Simulation summary

1. Ra2Al2O5 in Ima2: DFT-r2SCAN E_f -2.9 eV atom⁻¹
2. intermetallic Ca₃Zn₂In₃ in Cmcm, No. 63: DFT-r2SCAN optical absorption per unit volume of a small spherical particle in water between 400 and 700 nm 21 μm²/μm³, optical absorption per unit volume of a small spherical particle in water between 700 and 1350 nm 5.1 μm²/μm³